Computed values

## barium dititanate (BaTi₂O₅) (C2)
derived from HSE06, and from the study of self-trapping (r²SCAN, with the carrier's self-interaction removed), with any spin-orbit correction results
theoretical band gap, with any spin-orbit shift, less the depth of the self-trapped electron's level: 2.91 eV

## Zr₃TiGe₄O₁₂ (Pm)
derived from HSE06, and from the study of self-trapping (r²SCAN, with the carrier's self-interaction removed), with any spin-orbit correction results
theoretical band gap, with any spin-orbit shift, less the depth of the self-trapped electron's level: 2.29 eV

## Y₃GaO₆ (Cmc2₁)
derived from HSE06, and from the study of self-trapping (r²SCAN+rVV10, with the carrier's self-interaction removed), with any spin-orbit correction results
theoretical band gap, with any spin-orbit shift, less the depth of the self-trapped electron's level: 3.31 eV

## TiGeO4 (Cmmm)
derived from HSE06, and from the study of self-trapping (r²SCAN, with the carrier's self-interaction removed), with any spin-orbit correction results
theoretical band gap, with any spin-orbit shift, less the depth of the self-trapped electron's level: 2.35 eV